Within r²SCAN, orthorhombic TaCrMn (No. 74) is found to have a field gradient Vzz (Ta) of -3.27 ×10²¹ V/m², a field gradient's asymmetry (Ta) of 0.10, a quadrupole coupling size (Ta) of 251 MHz, a highest NQR line (Ta) of 53.7 MHz, a field gradient Vzz (Cr) of -1.28 ×10²¹ V/m² and a field gradient's asymmetry (Cr) of 0.64. Ca3RhAg (Fmmm) was studied in r²SCAN, where its formation energy equals -0.3 eV per atom.